rev-vdW-DF2 run on reaction Ru(C2H5)Cp(CO)2* → Ru(cyclo[CCHCHCHCH])(C2H5)(CO)2* + H* on Ru(0001) precovered with 1.9 (Cp) per nm², A = 1.59 nm² finished: d(C–H) at the transition state for the bond being cleaved = 1.48 angstrom, rigid-slab imaginary frequency at the first-order saddle point, given as a positive number = 831 cm-1, net Bader charge of the adsorbate at the transition state = -1.34 e, zero-point vibrational energy correction to the forward reaction barrier = -0.16 eV